First-principles data

According to r2SCAN+rVV10, Rb2InGe4As7 in P21/m (temperature: 300) has a largest eigenvalue of κ_lat (r2SCAN, phonon BTE, T = 300 K) of 4.49 W/m·K, an isotropic average of the lattice thermal conductivity tensor at 300 K without isotopic disorder (phonon Boltzmann equation, r2SCAN meta-GGA) of 2.00 W/m·K, a 4ph scattering rate Γ_4ph normalised by the total rate for heat-carrying modes at 300 K (BTE with r2SCAN force constants) of 10.0 %, a thermal-conductivity-weighted median phonon mean free path at 300 K from r2SCAN BTE calculations of 13.7 nm, a BTE-calculated LTC along the a axis at 300 K using r2SCAN of 0.96 W/m·K and a lattice contribution to the thermal conductivity along b at 300 K (Boltzmann transport, r2SCAN meta-GGA) of 4.49 W/m·K.
At the r2SCAN level, orthorhombic Na2 O3 Si1 in #36 shows a largest eigenvalue of κ_lat (r2SCAN, phonon BTE, T = 300 K) of 7.49 W/m·K.
At the r2SCAN level, LN-type ZnSnO3 shows a largest eigenvalue of κ_lat (r2SCAN, phonon BTE, T = 300 K) of 8.82 W/m·K.
At the r2SCAN level, tetragonal SrWO4 shows a largest eigenvalue of κ_lat (r2SCAN, phonon BTE, T = 300 K) of 3.16 W/m·K.
At the r2SCAN level, Zr(SO4)2 in Pnma shows a largest eigenvalue of κ_lat (r2SCAN, phonon BTE, T = 300 K) of 1.49 W/m·K.
At the r2SCAN+rVV10 level, defect chalcopyrite ZnIn2Se4 shows a largest eigenvalue of κ_lat (r2SCAN, phonon BTE, T = 300 K) of 5.12 W/m·K.
According to r2SCAN, alpha-PbO2-type SnO2 in Pbcn has a largest eigenvalue of κ_lat (r2SCAN, phonon BTE, T = 300 K) of 31.05 W/m·K.
According to r2SCAN, GaAl2P3 in Imm2 (temperature: 300) has a largest eigenvalue of κ_lat (r2SCAN, phonon BTE, T = 300 K) of 53.84 W/m·K, an isotropic average of the lattice thermal conductivity tensor at 300 K without isotopic disorder (phonon Boltzmann equation, r2SCAN meta-GGA) of 46.88 W/m·K, a 4ph scattering rate Γ_4ph normalised by the total rate for heat-carrying modes at 300 K (BTE with r2SCAN force constants) of 5.2 %, a thermal-conductivity-weighted median phonon mean free path at 300 K from r2SCAN BTE calculations of 309.4 nm, a BTE-calculated LTC along the a axis at 300 K using r2SCAN of 53.84 W/m·K and a lattice contribution to the thermal conductivity along b at 300 K (Boltzmann transport, r2SCAN meta-GGA) of 41.02 W/m·K.
At the r2SCAN level, orthorhombic La4 O4 S1 Se2 in #38 shows a largest eigenvalue of κ_lat (r2SCAN, phonon BTE, T = 300 K) of 5.61 W/m·K.
According to r2SCAN, tetragonal Be1 Cd1 Se2 in #122 has a largest eigenvalue of κ_lat (r2SCAN, phonon BTE, T = 300 K) of 7.65 W/m·K.
According to r2SCAN+rVV10, tetragonal Cd1 Hg2 S4 Zn1 in #121 has a largest eigenvalue of κ_lat (r2SCAN, phonon BTE, T = 300 K) of 1.23 W/m·K.
According to r2SCAN+rVV10, CuAu-I GaAlAs2 has a largest eigenvalue of κ_lat (r2SCAN, phonon BTE, T = 300 K) of 46.81 W/m·K.
At the r2SCAN level, cubic Be1 Cd3 Te4 in #215 shows a largest eigenvalue of κ_lat (r2SCAN, phonon BTE, T = 300 K) of 4.71 W/m·K.
At the r2SCAN level, monoclinic Ca1 Cu2 Se3 Si1 Te1 in #8 shows a largest eigenvalue of κ_lat (r2SCAN, phonon BTE, T = 300 K) of 1.39 W/m·K.
According to r2SCAN, Zn3BeS4 in I-42m (temperature: 300, grain: 20) has a largest eigenvalue of κ_lat (r2SCAN, phonon BTE, T = 300 K) of 19.57 W/m·K, an isotropic average of the lattice thermal conductivity tensor at 300 K without isotopic disorder (phonon Boltzmann equation, r2SCAN meta-GGA) of 20.01 W/m·K, a 4ph scattering rate Γ_4ph normalised by the total rate for heat-carrying modes at 300 K (BTE with r2SCAN force constants) of 9.7 %, a thermal-conductivity-weighted median phonon mean free path at 300 K from r2SCAN BTE calculations of 241.0 nm, a BTE-calculated LTC along the a axis at 300 K using r2SCAN of 18.43 W/m·K and a lattice contribution to the thermal conductivity along b at 300 K (Boltzmann transport, r2SCAN meta-GGA) of 18.43 W/m·K.
In the lab, Ga2Te3 (α, F-43m) shows a thermal conductivity of 0.47 W/(m K) (300 K). At the r2SCAN level, Ga2Te3 in Cc (temperature: 300, grain: 1) shows a largest eigenvalue of κ_lat (r2SCAN, phonon BTE, T = 300 K) of 3.83 W/m·K, an isotropic average of the lattice thermal conductivity tensor at 300 K without isotopic disorder (phonon Boltzmann equation, r2SCAN meta-GGA) of 3.32 W/m·K, a 4ph scattering rate Γ_4ph normalised by the total rate for heat-carrying modes at 300 K (BTE with r2SCAN force constants) of 11.2 %, a thermal-conductivity-weighted median phonon mean free path at 300 K from r2SCAN BTE calculations of 78.0 nm, a BTE-calculated LTC along the a axis at 300 K using r2SCAN of 3.51 W/m·K and a lattice contribution to the thermal conductivity along b at 300 K (Boltzmann transport, r2SCAN meta-GGA) of 2.68 W/m·K.